Calculated properties

Calculations on an O atom (neighbours Ga at 1.80 Å (which has 3 O), Ga at 1.86 Å (5 O), Zn at 2.00 Å (4 O); 3.19 Å from the defect) at an O vacancy holding one H (charge 0; as H on metal; the missing O was bonded to 2 Ga and 1 Zn; nearest metals Ga at 1.7 Å, Ga at 1.8 Å, Zn at 2.0 Å, Zn at 3.8 Å and In at 3.8 Å) in amorphous InGaZnO4 with DFT-r2SCAN (remark: a learned potential made the glass; it may ionize in a larger cell; this form is never the stable one in HSE06) yield an integrated s spin density within the atom's PAW sphere of 0.007 electrons and a p component of the local spin magnetization in the PAW sphere of 0.073 electrons.